Computed values

When a C atom (in C2H8GaHfO3; bonded to 3 H and Ga; one of 2 alike) of the adsorbed product of the step Hf-O-H* + GaMe3 → Hf-O-GaMe2* + CH4 (earlier: HfCl4 binds at O-H and loses Cl as HCl, then H2O replaces the grafted group's Cl with OH, releasing HCl (three times)) on α-cristobalite SiO2(101) with 4.9 single silanols per nm² (coverage 0.61 per nm²) is calculated with HSE06 ΔSCF on r2SCAN+rVV10 geometries (remark: not checked against measurements; the product may have lower forms), the C 1s core-level shift relative to C bonded to 3 H and Ga in gas-phase GaMe3 is -0.33 eV.